Calculated properties

exit-channel complex of the protolysis RhCl₂I(g) + HI(g) → RhClI₂(g) + HCl(g), triplet by ωB97X-D3(BJ) -> entropy change from the isolated reactants at 298 K and 1 bar -133.5 J/(mol K), Hirshfeld charge of the first reactant fragment 0.01 e, integrated spin density on the atoms of reactant 1 1.78
reactant complex of the gas-phase abstraction Sc(Me-amd)Cp2 + H → Sc(CH3NC(CH3)NCH2)Cp2 + H2, doublet; Me-amd: N,N'-dimethylacetamidinate by ωB97X-D3(BJ) -> entropy change from the isolated reactants at 298 K and 1 bar -65.0 J/(mol K), Hirshfeld charge of the first reactant fragment -0.01 e, integrated spin density on the atoms of reactant 1 0.02
reactant complex of the gas-phase protolysis Cu(P(CH3)3)Cp + HCOOH → Cu(P(CH3)3)(HCOO) + CpH, singlet by ωB97X-D3(BJ) -> entropy change from the isolated reactants at 298 K and 1 bar -153.5 J/(mol K), Hirshfeld charge of the first reactant fragment 0.02 e
exit-channel complex of the protolysis SiH₃N(CH₃)₂(g) + H₂O₂(g) → SiH₃OOH(g) + HN(CH₃)₂(g), singlet by ωB97X-D3(BJ) -> entropy change from the isolated reactants at 298 K and 1 bar -145.9 J/(mol K), length of the additional N-H bond between the two reactants 1.75 Å, Mayer bond order (MBO) of the additional N–H bond linking the reactants 0.12, Hirshfeld charge of the first reactant fragment 0.14 e
intermediate of the gas-phase ligand exchange Ni(CH2CHCH2)2 + SiH3N(CH3)2 → Ni(CH2CHCH2)(N(CH3)2) + SiH3CH2CHCH2, singlet, with both the old and the new bonds by ωB97X-D3(BJ) -> entropy change from the isolated reactants at 298 K and 1 bar -197.8 J/(mol K), Hirshfeld charge of the first reactant fragment 0.24 e
the reactant complex of the gas-phase ligand exchange SiH(CH3)2(N(CH3)2) + BH3 → SiH2(CH3)(N(CH3)2) + BH2CH3, singlet by ωB97X-D3(BJ) -> entropy change from the isolated reactants at 298 K and 1 bar -173.8 J/(mol K), length of the additional N-B bond between the two reactants 1.64 Å, Mayer bond order (MBO) of the additional N–B bond linking the reactants 0.69, Hirshfeld charge of the first reactant fragment 0.39 e
gas-phase adduct of RuF₅ with HBr preceding protonolysis to RuBrF₄ and HF, quartet by ωB97X-D3(BJ) -> entropy change from the isolated reactants at 298 K and 1 bar -126.4 J/(mol K), Hirshfeld charge of the first reactant fragment -0.30 e, integrated spin density on the atoms of reactant 1 3.00
the reactant complex of the gas-phase protolysis RuCl2(CO)3 + HCOOH → Ru(HCOO)Cl(CO)3 + HCl, singlet by ωB97X-D3(BJ) -> entropy change from the isolated reactants at 298 K and 1 bar -178.9 J/(mol K), Hirshfeld charge of the first reactant fragment -0.10 e
the reactant complex of the gas-phase protolysis Mo((CH3)3CN)2(N(CH3)2)2 + HCOOH → Mo((CH3)3CN)2(N(CH3)2)(HCOO) + HN(CH3)2, singlet by ωB97X-D3(BJ) -> entropy change from the isolated reactants at 298 K and 1 bar -180.2 J/(mol K), Hirshfeld charge of the first reactant fragment 0.12 e
pre-reactive complex for the silylation reaction MoI₄ + SiHCl₃ → Mo(SiCl₃)I₃ + HI in the gas phase, triplet by ωB97X-D3(BJ) -> entropy change from the isolated reactants at 298 K and 1 bar -136.7 J/(mol K), Hirshfeld charge of the first reactant fragment 0.05 e, integrated spin density on the atoms of reactant 1 1.99
the reactant complex of the gas-phase protolysis Zr(OH)F3 + H2O → Zr(OH)2F2 + HF, singlet by ωB97X-D3(BJ) -> entropy change from the isolated reactants at 298 K and 1 bar -131.2 J/(mol K), Hirshfeld charge of the first reactant fragment -0.22 e
gas-phase adduct of WO(NH₂)Cl₃ with NH₃ preceding protonolysis to WO(NH₂)₂Cl₂ and HCl, singlet by ωB97X-D3(BJ) -> entropy change from the isolated reactants at 298 K and 1 bar -153.2 J/(mol K), Hirshfeld charge of the first reactant fragment -0.27 e
pre-reactive complex for gas-phase ligand exchange between NiHCl and BH₃ to form NiH₂ and BH₂Cl, triplet by ωB97X-D3(BJ) -> entropy change from the isolated reactants at 298 K and 1 bar -154.8 J/(mol K), length of the additional Ni-B bond between the two reactants 1.90 Å, Mayer bond order (MBO) of the additional Ni–B bond linking the reactants 0.68, length of the additional Ni-H bond between the two reactants 1.78 Å, Mayer bond order (MBO) of the additional Ni–H bond linking the reactants 0.31, length of the additional H-B bond between the two reactants 1.28 Å
the reactant complex of the gas-phase reaction MoCl5 + SiH3OH → Mo(OSiH3)Cl4 + HCl, doublet; second reactant: a molecular model of a lone silanol, in its smallest model; surface modeled: silica by ωB97X-D3(BJ) -> entropy change from the isolated reactants at 298 K and 1 bar -164.0 J/(mol K), Hirshfeld charge of the first reactant fragment -0.11 e, integrated spin density on the atoms of reactant 1 1.00
intermediate of the proton-transfer (protolysis) reaction SiH₂INH₂ + NH₃ → SiH₂(NH₂)₂ + HI in the gas phase, singlet, whose only reacting bonds are the old H-N and the new Si-N by ωB97X-D3(BJ) -> entropy change from the isolated reactants at 298 K and 1 bar -139.0 J/(mol K), Hirshfeld charge of the first reactant fragment -0.33 e
product complex of the gas-phase ligand exchange Al(CH3)2Cl + Al(N(CH3)2)3 → Al(N(CH3)2)(CH3)2 + Al(N(CH3)2)2Cl, singlet by ωB97X-D3(BJ) -> entropy change from the isolated reactants at 298 K and 1 bar -220.7 J/(mol K), length of the additional Al-N bond between the two reactants 1.97 Å, Mayer bond order (MBO) of the additional Al–N bond linking the reactants 0.60, Hirshfeld charge of the first reactant fragment -0.21 e